Task: estimate the HSE06 on r2SCAN geometries result for an additional cobalt atom in the amorphous Si2N2O matrix (εF = Eg/2, referenced to the VBM) (remark: not checked against measurements; a learned potential made the glass; the guest binds to a flaw of the glass in some cells).
Answer: lowest-energy charge state 0.00 e

Q: What does PBEsol ΔSCF on r2SCAN+rVV10 geometries give for a C atom (bonded to 2 H, O and C) of intact adsorbed EtOH on bare Mo(110) (coverage 0.89 per nm²)?
A: The binding energy of the C 1s photoemission line (zero at the Fermi level, calibrated using one measured line) is 286.61 eV.

Q: What does r2SCAN+rVV10 give for t-phase HfO2 (space group P42/nmc) (film constrained in plane to the (101) net of the polar phase, biaxially strained by 0%, in its own energetically favored orientation) (remark: not checked against measurements)?
A: The smallest pseudocubic lattice constant is 5.019 Å, the second-longest pseudocubic lattice parameter is 5.054 Å and the long-axis lattice parameter of the pseudocubic cell is 5.185 Å.

Task: estimate the transition-state theory on RPBE with r2SCAN+rVV10's prefactor result for a single Cu adatom on Cu(111) with Sb in a quarter of its top layer (remark: not checked against measurements; the added element's arrangement is assumed).
Answer: site-to-site jump frequency per path along the easiest direction at 25 °C 3.4e+08 s⁻¹, site-to-site jump frequency per path along the easiest direction at 100 °C 1.9e+09 s⁻¹, site-to-site jump frequency per path along the easiest direction at 250 °C 1.4e+10 s⁻¹ and site-to-site jump frequency per path along the easiest direction at 400 °C 4.2e+10 s⁻¹

Task: estimate the transition-state theory on ωB97M(2)//PBE0-D3(BJ) result for the gas-phase reaction GaMe3 + NH3 → GaMe2(NH2) + CH4 (remark: not checked against measurements; the barrier from the reactants' complex may be much higher).
Answer: base-10 logarithm of the per-molecule reaction rate in s⁻¹ at 200 °C and p(co-reactant) = 100 Pa -5.9, base-10 logarithm of the per-molecule reaction rate in s⁻¹ at 300 °C and p(co-reactant) = 100 Pa -4.4 and base-10 logarithm of the per-molecule reaction rate in s⁻¹ at 400 °C and p(co-reactant) = 100 Pa -3.3

Q: What does DFT-HSE06 give for Mn on W's site in free-standing monolayer 2H-WS2 (remark: such sites, shapes and spins missed their lab check)?
A: The total spin moment, charge state -2 is 3 Bohr magnetons, the d_min(Mn–S) in charge state -2 is 2.32 Å and the Bader (QTAIM) charge of the Mn atom, q = -2 is 1.20 e.

Q: What does HISS give for interstitial hydrogen near the interface of SiO2 with Si0.5Ge0.5(001) pseudomorphically strained to Si (2.1 Å from interface 1 inside Si0.5Ge0.5, charge-dependent bonding: 2 Si at +1, 1 Si at -1) (remark: one site in one model; a metastable level in HSE06; includes a wider rearrangement of the stack; the same calculation in HSE06 missed its lab check)?
A: The Et − Ev (+1/0), Si0.5Ge0.5 is 0.59 eV.

Task: estimate the ωB97X-D3(BJ) result for gaseous tfac⁻ (singlet, anion of: the neutral radical of the trifluoroacetylacetonato ligand).
Answer: minimum C-H bond length 1.091 Å, maximum C–H bond length 1.101 Å, shortest carbon–carbon bond length 1.400 Å, d_max(C–C bond) 1.559 Å, length of the C–O bond 1.242 Å and length of the C–F bond 1.356 Å